Simulation summary

| crystal | case | theory | remark | result |
|---|---|---|---|---|
| Si-site In near the a-SiO2/a-InGaZnO4 interface | 1.4 Å into the amorphous SiO2 from interface 1, at a site bonded to 4 O, Fermi level at the VBM of amorphous InGaZnO4, against tetragonal In and Si | DFT-HSE06 | one site in one model; a hybrid's energy for a metal is a doubtful reference; not checked against measurements | E_f (q = +1) 7.22 eV; E_f (q = 0) 7.60 eV; E_f (q = -1) 8.28 eV |
| an As vacancy near the interface of HfO2 on GaAs(110) | 7.1 Å into the GaAs from interface 1, the upper (110) face of GaAs against HfO2, at a site bonded to 4 Ga, Fermi level at the VBM of GaAs, against grey As | HISS | one site in one model; not checked against measurements | E_f (q = +3) 2.99 eV; E_f (q = +2) 3.25 eV; E_f (q = +1) 3.20 eV; E_f (q = 0) 4.18 eV; E_f (q = -1) 5.06 eV |